DFT results

crystal; case; theory; remark; result
amorphous indium gallium oxide with an atomic In:Ga ratio of 1:2; "Ga atom (with a share of the trapped electrons; neighbours O at 1.88, 1.90 and 1.92 Å; nearest metal In at 2.60 Å; 2.47 Å from the defect) at interstitial H (charge -1; as a hydroxyl; nearest metals Ga at 2.5 Å, Ga at 2.6 Å, In at 2.8 Å, In at 3.0 Å and In at 3.1 Å)"; r2SCAN ΔSCF; "not checked against measurements; a learned potential made the glass; metals trap two of the electrons, and in HSE06 such forms are almost never as stable as charge +1; includes a lasting rearrangement of the glass; without the cell's charged background, about 0.2 eV higher per unit of positive charge"; core-level Ga 2p binding-energy shift (relative to its element's mean in the defect-free film) -0.01 eV
alpha-cristobalite SiO₂ (101) surface carrying 4.9 × 10¹⁴ single silanols/cm²; band of the Si-O stretch of OH bonded to Si (2 modes per cell) at the reacting site after the step Hf-O-H* + SiH(NMe2)3 → Hf-O-SiH(NMe2)2* + HNMe2 (earlier: HfCl4 binds at O-H and loses Cl as HCl, then H2O replaces the grafted group's Cl with OH, releasing HCl (three times)), 1.6 nm² supercell; r2SCAN+rVV10; "not checked against measurements; the product may have lower forms"; infrared intensity (per cell, field normal to the surface) 93 km/mol
hydroxylated bixbyite In₂O₃(111) with 3.4 bridging OH per nm²; etch step *In + *OH + HCl(g) + H2O(g) → *In-Cl + H2O(g) + H2O(g) (HCl turning OH into H2O, with H2O as the proton's relay), 1.78 nm² supercell; r2SCAN+rVV10; -; length of the new In-Cl bond in the product 2.63 Å
amorphous Al₂O₃ bearing 7.2 OH groups per square nanometer; "surface O atom (bonded to Al, and to Si of the adsorbate; 0.1 Å below the adsorbate-free surface's top heavy atom) beside the adsorbed product of the step O-H* + SiH3(NiPr2) → O-SiH3* + HNiPr2, at a coverage of 0.90/nm²"; r2SCAN ΔSCF on r2SCAN+rVV10 geometries; "its lab check passed, but had no case like this; one small patch, and a learned potential made the glass; the surface is metastable, as it has a lower form; the product may have lower forms"; "core-level O 1s binding energy (from the vacuum level of the adsorbate-free surface, calibrated to one measured line) 535.96 eV; core-level O 1s binding-energy shift (relative to the substrate's own line) -0.08 eV; initial-state part of the O 1s shift (relative to the substrate's own line) -0.56 eV; final-state (screening) part of the O 1s shift (relative to the substrate's own line) 0.48 eV"